We ran r2SCAN+rVV10 on a neutral H interstitial in MnPd2Au (space group P4/mmm) (32-atom cell) and found that its near-Fermi-level density of states (DOS, window half-width ≈ 0.4 eV) is 0.346 states/eV per atom, its spin polarisation near the Fermi level is -0.33 %, its total spin moment per cell is 36.25 Bohr magnetons and its maximum site-projected spin moment is 4.312 Bohr magnetons. We ran vdW-DF2 on Sc substituting for Cu in Cu2Al3 (space group P-3m1) (1 in 18) and found that its near-Fermi-level density of states (DOS, window half-width ≈ 0.4 eV) is 0.334 states/eV per atom.